Calculated properties

When a surface Ni atom (bonded to 5 Si, and to Cl and Ti of the adsorbate; 0.3 Å above the adsorbate-free surface's top heavy atom) beside reacted TiCl4 (split into Cl3Ti (on Ni and Si) and Cl (on Si)) on clean NiSi(010) (Pnma setting, b the shortest axis) (at a coverage of 0.89/nm²) is calculated with r2SCAN+rVV10 (remark: the thin slab distorts; the surface is metastable, as it has a lower form; other products may be lower), the shortest bond length Ni-Si is 2.26 Å, the longest bond length Ni-Si is 2.59 Å, the bond length Ni-Cl (to the adsorbate) is 2.30 Å and the bond length Ni-Ti (to the adsorbate) is 2.70 Å.